First-principles data

Within DD-PBE0 on HSE06 geometries, the Ge–Mg complex (Ge$_{\mathrm{In}}$–Mg$_{\mathrm{In}}$) in bixbyite In$_{2}$O$_{3}$ (#206) (charge +1, spin 1/2, on the In site with 6 O at a mean 2.18 Å and the In site with 6 O at a mean 2.19 Å, about C1 symmetry, nucleus: In with 6 O at 2.16 to 2.32 Å, 2.32 Å from the atom with the most spin) (remark: a lower, rearranged state exists) is found to have a C$_{Q}$(¹¹⁵In) of 176 MHz and a site spin magnetisation (Voronoi-cell integration) of -0.005 electrons.